Computed values

Compound  Symmetry  Theory  Result
Li₄BeAl₃  P-4m2, No. 115  DFT-r2SCAN  volume 14.5 Å³ per atom
LiCu3S8  C2/m  DFT-r2SCAN  ratio of the second-greatest to the greatest of the three principal plasma energies 0.86; mean ε2 of the transitions between bands from 800 to 2500 nm 12.0; mean absorption of a small sphere in water from 700 to 1350 nm 17.7 μm² per μm³; mean absorption of a small sphere in water from 400 to 700 nm 25.2 μm² per μm³